Bi17CaMg18Na17Rh (Cm); r²SCAN+rVV10; energy of formation -0.49 eV per atom
Ni3InN (Pm-3m), (111) surface, no spin; r2SCAN; surface energy 1.47 J/m²
C5Sc4Ta2 (P-3m1); r2SCAN; volume 13.2 Å³ per atom
Cs3Ga3Te2S4 (C2/c); r²SCAN+rVV10; bulk modulus 17 GPa
Ni2CuAl (I4/mmm), (111) surface, no spin; r2SCAN; work function 4.43 eV
LaNb7O19 (P321); HSE06; computed band gap 3.60 eV
La32RuSb23 (I-4); PBEsol; net moment 0.00 μB per atom
LaMn7Pt24 (Pm-3m); r2SCAN; largest atomic moment 4.15 μB; magnetisation 0.77 T; size of the spin polarisation at Fermi level 16 %; lead of parallel spins over the best other order 7 meV per magnetic atom
AsLiN2 (I-42d); r²SCAN+rVV10; net moment 0.00 μB per atom
AlCa2O6Ta (R3); r2SCAN; net moment 0.00 μB per atom
Au7Pd(116) slab (I4/mmm); r2SCAN; surface energy 1.03 J/m²
Pb3CuSiSe4Br3 (P63), (11-20) surface; r2SCAN; surface energy 0.22 J/m²